Formula & System & Method & Remark & Passivation reaction energy (negative if exothermic) exchanging atoms with Si and α-Ga (Fermi level at mid-gap of In0.5Ga0.5As) [eV] \\
\hline
Ga dangling bond (backed by three As) with Si in place of the Ga near the interface of Al2O3 on In0.5Ga0.5As(110) & In0.5Ga0.5As side of interface 2, the lower (110) face of In0.5Ga0.5As against Al2O3, 0.8 Å in & r2SCAN & one site in one model; not checked against measurements & 1.22 \\